{"formula": "trigonal CsHf2N3", "sg": "No. 164", "xc": "vdW-DF-cx", "computed minimum direct band gap [eV]": 1.762}
{"formula": "rhombohedral HfNF", "sg": "No. 166", "xc": "HISS+SOC", "computed minimum direct band gap [eV]": 4.192}
{"formula": "NaYO2", "sg": "P63/mmc", "case": "+1% uniaxial strain along [11-20]", "xc": "TM", "computed minimum direct band gap [eV]": 3.961}
{"formula": "monoclinic Bi2Te2O7", "sg": "No. 12", "case": "uniaxial strain ∥ [100]: +2%", "xc": "DSH", "computed minimum direct band gap [eV]": 5.053}